With r2SCAN meta-GGA, we obtain for a (100)-oriented surface of Gd2S3-type Sc₂O₃ (Pnma) (5.6 Å thick film) a specific surface energy of 0.9 J/m2.
Calculations on a (110)-oriented surface of tetragonal FeMnTa₂ (P4/mmm) (6.4 Å thick film) with GGA-PBEsol yield a specific surface energy of 2.9 J/m2.
With r2SCAN meta-GGA, we obtain for the (10-10) surface of Mg6Pt2Ag (P-3m1) (4.0 Å film) a specific surface energy of 0.9 J/m2.
Calculations on a (101)-oriented surface of tetragonal Cu₅Au₄Pt (P4/mmm) (11.0 Å thick film) with GGA-PBEsol yield a specific surface energy of 1.6 J/m2.